First-principles data

Q: What does DFT-PBEsol give for Li2InAlSe4 [I-4]?
A: The directional harmonic mean hole mass ⟨1/mh*⟩⁻¹ is 0.526 m0.